Computed values

formula  space group  functional  remark  result
Sc5Au3  P63/mcm  r²SCAN+rVV10  -  magnetic moment 0.00 μB/atom
SnPd5P  P4/mmm  DFT (r2SCAN)  -  formation energy per atom -0.55 eV/atom
Mg4Bi2O9  P-3c1  derived from AMSET without the carriers' screening of phonons (r²SCAN's bands fitted to HSE06's, with spin-orbit coupling), and from the phonons' Boltzmann equation (r²SCAN)  -  figure of merit zT at 900 K and optimal electron doping, with κl scaled from its 300 K value 0.0817
G-phase Ni16Sc6Si7  -  DFT (r2SCAN)  -  D_calc 6.38 g/cc; energy relative to the most stable decomposition products -51 meV per atom; cohesive energy per atom 5.29 eV/atom; total density of states (TDOS) at EF 0.66 per eV per atom
IrNi3Y2  R-3m  DFT (PBEsol)  -  bulk modulus 155 GPa
Mo6CaTe8  R-3  r²SCAN+rVV10, from the Fermi surface  -  directionally averaged Drude plasma energy 1.07 eV
Ba3Pt2  R-3  DFT (r2SCAN)  -  width of the hyperbolic energy window 0.00 eV; C* (CIE L*C*h) 7; lightness in CIE L*a*b* colour space 65; color coordinate a* 5; b* (yellowness/blueness) -5; plasma energy (minimum over polarisation directions) 1.79 eV
GaMgF5  C2/c  DFT (r2SCAN)  -  volume per atom 11.8 Å³ per atom
MoW  P4/nmm  DFT (r2SCAN)  -  volume per atom 15.8 Å³ per atom
InMgGd  P-62m  DFT (r2SCAN)  the magnetic order is undecided  max. atomic moment 7.23 Bohr magnetons; saturation magnetization 0.00 T; spin polarization ratio at the Fermi energy (absolute value) 0.00 %; energetic preference for ferromagnetism over the lowest-lying alternative ordering -31 meV per magnetic atom
SnMnTl2Te4  I-42m  DFT (r2SCAN)  -  shear modulus G 12 GPa; modulus of elasticity in tension 32 GPa
(110)-oriented SnMgTl2Te4 surface  I-42m  r²SCAN+rVV10  may be polar  surface energy γ 0.57 J/m²
MgSb2Te4  R-3m  hybrid DFT (HSE06)  -  calculated Eg^dir 0.60 eV
HgMg3O4  Pmn2_1  r²SCAN+rVV10  -  volume per atom 13.0 Å³ per atom
Bi3TiNbO9  P21  r²SCAN+rVV10  -  shear modulus G 58 GPa; modulus of elasticity in tension 142 GPa
Bi2Sr2O2S3  C2/m  DFT (r2SCAN)  -  volume per atom 22.9 Å³ per atom